| Formula | System | Functional | Result |
|---|---|---|---|
| first-order saddle point on the gas-phase protolysis pathway from SiCl(CH₃)₃ + CH₃CH₂OH to SiCl(CH₃)₂(OCH₂CH₃) + CH₄ | on the singlet surface | ωB97X-D3(BJ) | interatomic distance R(H-C) of the incipient bond 1.51 Å; Mayer bond order between the bond-forming H and C atoms 0.33 |
| transition state of the gas-phase protolysis WH2Cp2 + CH3CH2OH → WH2(CH3CH2O)Cp + CpH | on the singlet surface | ωB97X-D3(BJ) | interatomic distance R(H-C) of the incipient bond 1.35 Å; Mayer bond order between the bond-forming H and C atoms 0.53 |
| reactant complex of the gas-phase protolysis Si(CH3)3(N(CH3)2) + CH3CH2OH → Si(CH3)2(N(CH3)2)(OCH2CH3) + CH4 | singlet state | ωB97X-D3(BJ) | r(H–C) for the bond made in the reaction 3.15 Å; H-C MBO (bond formed on reaction) 0.00 |
| first-order saddle point on the gas-phase protolysis pathway from SiClI(CH₃)₂ + HI to SiClI₂CH₃ + CH₄ | on the singlet surface | ωB97X-D3(BJ) | interatomic distance R(H-C) of the incipient bond 1.23 Å; Mayer bond order between the bond-forming H and C atoms 0.51 |
| first-order saddle point on the gas-phase protolysis pathway from Sn(CH₃)₄ + CH₃SH to Sn(CH₃S)(CH₃)₃ + CH₄ | on the singlet surface | ωB97X-D3(BJ) | interatomic distance R(H-C) of the incipient bond 1.38 Å; Mayer bond order between the bond-forming H and C atoms 0.41 |
| product complex of the gas-phase protolysis YCp3 + HI → YCp2I + CpH | singlet state | ωB97X-D3(BJ) | r(H–C) for the bond made in the reaction 1.11 Å; H-C MBO (bond formed on reaction) 0.90 |
| an intermediate of the gas-phase protolysis WH2Cp2 + PH3 → WH2(PH2)Cp + CpH | singlet, whose only reacting bonds are the old W-C and the new W-P | ωB97X-D3(BJ) | r(H–C) for the bond made in the reaction 2.47 Å; H-C MBO (bond formed on reaction) 0.10 |
| the reactant complex of the gas-phase protolysis Pt(CH3O)(CH3)(cod) + CH3OH → Pt(CH3O)2(cod) + CH4 | singlet; cod: 1,5-cyclooctadiene | ωB97X-D3(BJ) | r(H–C) for the bond made in the reaction 4.10 Å; H-C MBO (bond formed on reaction) 0.00 |
| transition state of the gas-phase protolysis Pt(CH3)(NH2)(cod) + NH3 → Pt(NH2)2(cod) + CH4 | singlet path; cod: 1,5-cyclooctadiene | ωB97X-D3(BJ) | interatomic distance R(H-C) of the incipient bond 1.46 Å; Mayer bond order between the bond-forming H and C atoms 0.46 |
| the reactant complex of the gas-phase protolysis TaH3Cp2 + CH3C(O)OH → TaH3(CH3C(O)O)Cp + CpH | singlet | ωB97X-D3(BJ) | r(H–C) for the bond made in the reaction 2.89 Å; H-C MBO (bond formed on reaction) 0.00 |
| the reactant complex of the gas-phase protolysis Ga(CH3)3 + PH3 → Ga(CH3)2(PH2) + CH4 | singlet | ωB97X-D3(BJ) | r(H–C) for the bond made in the reaction 3.92 Å; H-C MBO (bond formed on reaction) 0.00 |
| product complex of the gas-phase protolysis Ru(CH2CHCH2)2(cod) + CH3OH → Ru(CH2CHCH2)(CH3O)(cod) + CH3CHCH2 | singlet; cod: 1,5-cyclooctadiene | ωB97X-D3(BJ) | r(H–C) for the bond made in the reaction 1.10 Å; H-C MBO (bond formed on reaction) 0.96 |